TaCoAg in Cmcm, +1.6% uniaxial strain along [010], other dimensions held by r2SCAN -> density of states within about 0.2 eV of the Fermi level 0.570 states/eV per atom, energy relative to the unstrained cell 2.164 meV/atom, uniaxial stress, positive in tension 2.953 GPa
Rh4Fe in R-3m, No. 166 by r2SCAN -> net moment 0.69 μB per atom
K2TaNbO6 in Cm, +1% uniaxial strain along [001] by r2SCAN -> static permittivity 82.2 [measured: KTa0.50Nb0.50O3 (alloy): static permittivity 290 (at 12.5 GHz, 350 nm film on R-plane sapphire, resonant cavity)]
SiGeSb2Se6 in R3, No. 146 by revPBE0 -> calculated band gap 1.64 eV